Calculated properties

## pyridine adsorbed on Mo(110), with half a layer of O in threefold hollows (2×1), associative (non-dissociative) adsorption at 0.89 nm⁻²
rev-vdW-DF2 results
shortest N(adsorbate)-Mo(surface) bond length: 2.33 angstrom